{"formula": "NbZrY2N4", "sg": "P2/m", "xc": "r2SCAN", "Nb–N nearest-neighbor distance [Å]": 2.26, "Zr–N nearest-neighbor distance [Å]": 2.28, "Y–N nearest-neighbor distance [Å]": 2.39}
{"formula": "La3Si", "sg": "Pnma", "xc": "r2SCAN", "La–Si nearest-neighbor distance [Å]": 3.14}
{"formula": "CuLa2NaS4", "sg": "Cmcm", "xc": "r²SCAN+rVV10", "Cu–S nearest-neighbor distance [Å]": 2.33, "La–S nearest-neighbor distance [Å]": 2.80, "Na–S nearest-neighbor distance [Å]": 3.08}
{"formula": "AuCu2Sc8", "sg": "C2/m", "xc": "r2SCAN", "shortest Cu–Cu distance [Å]": 2.68, "Sc–Cu nearest-neighbor distance [Å]": 2.69, "Sc–Au nearest-neighbor distance [Å]": 2.85}
{"formula": "Au2Ca2Ba", "sg": "I4/mmm", "xc": "r2SCAN", "shortest Au–Au distance [Å]": 2.90, "Ca–Au nearest-neighbor distance [Å]": 3.06, "Ba–Au nearest-neighbor distance [Å]": 3.71}
{"formula": "Ba2Au3Ga4Al", "sg": "P-4m2", "xc": "r2SCAN", "Au–Ga nearest-neighbor distance [Å]": 2.65, "Ga–Al nearest-neighbor distance [Å]": 2.69, "Ba–Ga nearest-neighbor distance [Å]": 3.47}
{"formula": "Sr5Fe5O14", "sg": "Pmmm", "xc": "r²SCAN+U", "Fe–O nearest-neighbor distance [Å]": 1.84, "Sr–O nearest-neighbor distance [Å]": 2.62}
{"formula": "CuP4", "sg": "P2_1/c", "xc": "r2SCAN", "shortest P–P distance [Å]": 2.20, "Cu–P nearest-neighbor distance [Å]": 2.39}